DFT results

Calculations on a sulfur substitutional on phosphorus in monoclinic P1 Sr1 Te3 (P2_1/c) (at the chemical potential limit most favorable to the defect) with r2SCAN+rVV10 with HSE06 band edges yield an energy of defect formation with the Fermi level at the gap centre of 2.08 eV.

Calculations on the (100) surface plane of monoclinic Mo1 S1 Sb2 (C2/m) (terminated by a half layer of Sb, with Sb, S and Sb beneath) with r²SCAN yield an E_vac − EF of 4.57 eV.